First-principles data

Calculations on Y₄N₃ [R3̄m] with r2SCAN+rVV10 yield a surface energy for the energetically favored orientation and termination of 1.42 J/m² and a work function ϕ of the energetically favoured termination of the easiest-to-form crystal face of 4.40 eV. Calculations on Ba10La2Cu3O6N6 [Immm] with DFT (r2SCAN) yield a surface energy for the energetically favored orientation and termination of 0.37 J/m². With DFT (r2SCAN), we obtain for Sc₈Si₅ [I4/mcm] (element: Si) a surface energy for the energetically favored orientation and termination of 1.18 J/m² and an exposed Si fraction on the most stable surface (top view) of 47 %. With DFT (r2SCAN), we obtain for BaTi₁₀Tc₈Ge₂ [P4/nmm] a surface energy for the energetically favored orientation and termination of 0.19 J/m² and a work function ϕ of the energetically favoured termination of the easiest-to-form crystal face of 2.40 eV. Calculations on BiAlO3 [I4/m] with DFT (r2SCAN) yield a surface energy for the energetically favored orientation and termination of 0.60 J/m². With r2SCAN+rVV10, we obtain for Sr₅O₄ [C2/m] a surface energy for the energetically favored orientation and termination of 0.36 J/m² and a work function ϕ of the energetically favoured termination of the easiest-to-form crystal face of 1.91 eV. Calculations on CsRuRh₃GeAs₂ [Cmmm] with DFT (r2SCAN) yield a surface energy for the energetically favored orientation and termination of 0.31 J/m². Calculations on Sc₃ON₂ [Immm] with DFT (r2SCAN) yield a surface energy for the energetically favored orientation and termination of 1.39 J/m² and a work function ϕ of the energetically favoured termination of the easiest-to-form crystal face of 1.50 eV. Calculations on Ba5Sb4Te3 [P-3m1] with r2SCAN+rVV10 yield a surface energy for the energetically favored orientation and termination of 0.38 J/m² and a work function ϕ of the energetically favoured termination of the easiest-to-form crystal face of 3.57 eV. Calculations on BaYPd2 [Pmmn] with DFT (r2SCAN) yield a surface energy for the energetically favored orientation and termination of 0.22 J/m² and a work function ϕ of the energetically favoured termination of the easiest-to-form crystal face of 1.87 eV. With DFT (r2SCAN), we obtain for CsSc₆Fe₂Os₂Te₂ [P4/mmm] a surface energy for the energetically favored orientation and termination of 0.24 J/m² and a work function ϕ of the energetically favoured termination of the easiest-to-form crystal face of 1.05 eV. With DFT (r2SCAN), we obtain for Mn₃Al [Fm3̄m] (element: Al) a surface energy for the energetically favored orientation and termination of 1.56 J/m² and a work function ϕ of the energetically favoured termination of the easiest-to-form crystal face of 4.48 eV. Calculations on Mn₅AlB₆ [P2₁/m] with DFT (r2SCAN) yield a surface energy for the energetically favored orientation and termination of 1.86 J/m², a work function ϕ of the energetically favoured termination of the easiest-to-form crystal face of 4.29 eV and an exposed Al fraction on the most stable surface (top view) of 29 %. Calculations on RbLa7Sb4Te4 [R-3m] with r2SCAN+rVV10 yield a surface energy for the energetically favored orientation and termination of 0.48 J/m². With DFT (r2SCAN), we obtain for BaTi15C12S6 [P-31m] a surface energy for the energetically favored orientation and termination of 0.70 J/m². With DFT (r2SCAN), we obtain for BaY2Zr6N9 [C2/m] a surface energy for the energetically favored orientation and termination of 0.74 J/m². With r2SCAN+rVV10, we obtain for Ba₅La₃Sb₆ [P2₁] a surface energy for the energetically favored orientation and termination of 0.56 J/m² and a work function ϕ of the energetically favoured termination of the easiest-to-form crystal face of 2.19 eV. With DFT (r2SCAN), we obtain for Ba₂PtCu₂ [Immm] a surface energy for the energetically favored orientation and termination of 0.32 J/m² and a work function ϕ of the energetically favoured termination of the easiest-to-form crystal face of 2.09 eV. Calculations on LiEr3Ir2 [P-3m1] with DFT (r2SCAN) yield a surface energy for the energetically favored orientation and termination of 0.93 J/m², a work function ϕ of the energetically favoured termination of the easiest-to-form crystal face of 3.53 eV and an exposed Ir fraction on the most stable surface (top view) of 0.00 %. Calculations on LaSc₁₈Hf₅N₂₄ [I4/mmm] with DFT (PBEsol) yield a surface energy for the energetically favored orientation and termination of 0.84 J/m² and a work function ϕ of the energetically favoured termination of the easiest-to-form crystal face of 1.51 eV. With r2SCAN+rVV10, we obtain for BaNiGeO [P4/nmm] a surface energy for the energetically favored orientation and termination of 0.60 J/m² and a work function ϕ of the energetically favoured termination of the easiest-to-form crystal face of 1.30 eV. Calculations on Mn₉Pt₂B₈ [Pbam] with DFT (r2SCAN) yield a surface energy for the energetically favored orientation and termination of 2.11 J/m². With DFT (r2SCAN), we obtain for Y₃Au₇Sn₃ [P6₃/m] a surface energy for the energetically favored orientation and termination of 0.77 J/m² and a work function ϕ of the energetically favoured termination of the easiest-to-form crystal face of 4.47 eV. Calculations on CsSr₂Ir₂Si₇ [Cmcm] with DFT (r2SCAN) yield a surface energy for the energetically favored orientation and termination of 0.04 J/m² and a work function ϕ of the energetically favoured termination of the easiest-to-form crystal face of 1.35 eV. With DFT (r2SCAN), we obtain for Ba₃YIn₂O₄ [P4̄2₁m] a surface energy for the energetically favored orientation and termination of 0.47 J/m² and a work function ϕ of the energetically favoured termination of the easiest-to-form crystal face of 0.96 eV. Calculations on ThNbC₂ [Pnma] with DFT (PBEsol) yield a surface energy for the energetically favored orientation and termination of 1.04 J/m² and a work function ϕ of the energetically favoured termination of the easiest-to-form crystal face of 2.72 eV. Calculations on LaTa₂Ru₃ [P6/mmm] with DFT (r2SCAN) yield a surface energy for the energetically favored orientation and termination of 0.88 J/m² and a work function ϕ of the energetically favoured termination of the easiest-to-form crystal face of 2.52 eV. With DFT (r2SCAN), we obtain for La₂AgAlB₉ [I4/mmm] (element: Al) a surface energy for the energetically favored orientation and termination of 0.94 J/m², a work function ϕ of the energetically favoured termination of the easiest-to-form crystal face of 2.43 eV and an exposed Al fraction on the most stable surface (top view) of 11 %. With DFT (r2SCAN), we obtain for Sr₁₀La₂Cu₃O₆N₆ [Immm] a surface energy for the energetically favored orientation and termination of 0.63 J/m². Calculations on Sn3Te [P4/mmm] with r2SCAN+rVV10 yield a surface energy for the energetically favored orientation and termination of 0.36 J/m² and a work function ϕ of the energetically favoured termination of the easiest-to-form crystal face of 4.44 eV. Calculations on Zr₄SiC₂ [Cmcm] with DFT (r2SCAN) yield a surface energy for the energetically favored orientation and termination of 1.95 J/m² and a work function ϕ of the energetically favoured termination of the easiest-to-form crystal face of 3.62 eV. Calculations on NiPdSi2 [P21/m] with DFT (r2SCAN) yield a surface energy for the energetically favored orientation and termination of 1.41 J/m², a work function ϕ of the energetically favoured termination of the easiest-to-form crystal face of 4.59 eV and an exposed Pd fraction on the most stable surface (top view) of 23 %.